Simulation summary

Task: estimate the r²SCAN result for beta-AlGaO3 [C2/m, no. 12] (remark: doubtful: it includes the strain energy of another functional's geometry).
Answer: enthalpy of formation -2.65 eV per atom

Q: What does r²SCAN give for Fe5Co2 [Fmmm, no. 69] (remark: doubtful: it includes the strain energy of another functional's geometry)?
A: The enthalpy of formation is -0.09 eV per atom.

Q: What does PBEsol give for Al3GaSb3Bi [Pmm2, no. 25]?
A: The enthalpy of formation is -0.05 eV per atom.

Q: What does PBEsol give for CoPd3Ge2Si2 [Pm, no. 6]?
A: The enthalpy of formation is -0.49 eV per atom.

Task: estimate the PBE result for InGaNAs [P3m1, no. 156].
Answer: enthalpy of formation 0.22 eV per atom

Task: estimate the PET-OMat-S (machine-learned potential) result for Cd6S3TeSe2 [P31m].
Answer: enthalpy of formation -0.59 eV per atom

Task: estimate the PW91 result for alpha-quartz GeO2 [P3121] (remark: doubtful: it includes the strain energy of another functional's geometry).
Answer: enthalpy of formation -1.59 eV per atom
As measured, it has a formation enthalpy of -132.3 kcal/mol (hexagonal, α-quartz type, 298 K).

Q: What does PET-OMat-S (machine-learned potential) give for a 2D form of SnPt2SSe5 [Cm, no. 8] (1 layer) (remark: doubtful: it includes the strain energy of another functional's geometry)?
A: The enthalpy of formation is -0.39 eV per atom.

Task: estimate the r²SCAN result for Sr2Ca4SnGeO2 [Cmmm, no. 65] (remark: doubtful: it includes the strain energy of another functional's geometry).
Answer: enthalpy of formation -1.71 eV per atom

Q: What does RPBE give for SnSiGe2O8 [P-1] (remark: doubtful: it includes the strain energy of another functional's geometry)?
A: The enthalpy of formation is -1.41 eV per atom.

Task: estimate the WC result for a 2D form of AlNbN2Br2 [Pm, no. 6] (1 layer) (remark: doubtful: it includes the strain energy of another functional's geometry).
Answer: enthalpy of formation -0.93 eV per atom

Q: What does PBE+D3(BJ) give for a sheet of TiSnSe4 [C2/m] (1 layer)?
A: The enthalpy of formation is -0.58 eV per atom.

Q: What does PBEsol give for B20 PtAl [P213, no. 198] (remark: doubtful: it includes the strain energy of another functional's geometry)?
A: The enthalpy of formation is -1.04 eV per atom.
As measured, it has a formation enthalpy of -47.95 kcal/mol (298 K).

Task: estimate the r2SCAN+rVV10 result for Zr2Rh2BiSb [R3m, no. 160] (remark: doubtful: it includes the strain energy of another functional's geometry).
Answer: enthalpy of formation -0.98 eV per atom

Task: estimate the PBE result for IrCoSi2 [P21, no. 4].
Answer: enthalpy of formation -0.57 eV per atom

Task: estimate the MACE-MPA-0 (machine-learned potential) result for VCr3 [Fm-3m, no. 225].
Answer: enthalpy of formation -0.05 eV per atom

Task: estimate the PET-OMat-S (machine-learned potential) result for Ag2PAs2Br [Pmn21, no. 31].
Answer: enthalpy of formation 0.05 eV per atom

Task: estimate the MACE-MPA-0 (machine-learned potential) result for In3AlN4 [Pmmm, no. 47].
Answer: enthalpy of formation -0.02 eV per atom

Q: What does SevenNet-0 (machine-learned potential) give for I-AuBr?
A: The enthalpy of formation is -0.21 eV per atom.
Measurements on AuBr (phase not stated) find a formation enthalpy of -3.4 kcal/mol, or -0.0737 eV/atom (298 K).

Q: What does MACE-MPA-0+D3(BJ) (machine-learned potential) give for LaYO3 [C2/m, no. 12]?
A: The enthalpy of formation is -3.69 eV per atom.

Q: What does MACE-MPA-0 (machine-learned potential) give for AuInSe2 [R3m] (remark: doubtful: it includes the strain energy of another functional's geometry)?
A: The enthalpy of formation is -0.28 eV per atom.

Task: estimate the PBE result for a 2D form of ScSb3Te6.
Answer: enthalpy of formation -0.39 eV per atom

Q: What does rev-vdW-DF2 give for a 2D form of SnGeSSe [P21/m, no. 11] (1 layer)?
A: The enthalpy of formation is -0.37 eV per atom.

Task: estimate the SCAN result for PtPdNi2Si4 [Pm, no. 6] (remark: doubtful: it includes the strain energy of another functional's geometry).
Answer: enthalpy of formation -0.61 eV per atom

Task: estimate the SevenNet-0 (machine-learned potential) result for SnSiO4 [P21, no. 4].
Answer: enthalpy of formation -2.09 eV per atom

Task: estimate the PBE result for IrCo4 [C2/m, no. 12].
Answer: enthalpy of formation 0.05 eV per atom

Task: estimate the PBEsol result for ZnIn2TeSe3 [Cm, no. 8].
Answer: enthalpy of formation -0.49 eV per atom

Task: estimate the PBEsol result for SnSi5 [Imm2, no. 44].
Answer: enthalpy of formation 0.07 eV per atom

Q: What does revPBE give for CuCdSn2O6 [R3, no. 146] (remark: doubtful: it includes the strain energy of another functional's geometry)?
A: The enthalpy of formation is -1.05 eV per atom.

Q: What does PBE give for Cd2Zn3O5 [Imm2, no. 44]?
A: The enthalpy of formation is -1.30 eV per atom.

Task: estimate the r²SCAN result for Al2Pd3 [I4/mmm, no. 139] (remark: doubtful: it includes the strain energy of another functional's geometry).
Answer: enthalpy of formation -0.85 eV per atom

Task: estimate the r²SCAN result for a 2D form of TaNbW2S8 (remark: doubtful: it includes the strain energy of another functional's geometry).
Answer: enthalpy of formation -1.06 eV per atom